| Crystal | System | Method | Remark | Maxwell-averaged electron ionisation rate coefficient ⟨σv⟩ at Te = 2 eV [m³/s] | Maxwell-averaged electron ionisation rate coefficient ⟨σv⟩ at Te = 3 eV [m³/s] | Maxwell-averaged electron ionisation rate coefficient ⟨σv⟩ at Te = 5 eV [m³/s] | Maxwell-averaged electron ionisation rate coefficient ⟨σv⟩ at Te = 10 eV [m³/s] |
|---|---|---|---|---|---|---|---|
| gaseous S(OH)(OiPr) | name: hydroxo(isopropoxo)sulfur | binary-encounter-Bethe (BEB) theory on G0W0 levels//ωB97X-D3(BJ) | not checked against measurements | 3.8e-16 | 2.9e-15 | 1.9e-14 | 1e-13 |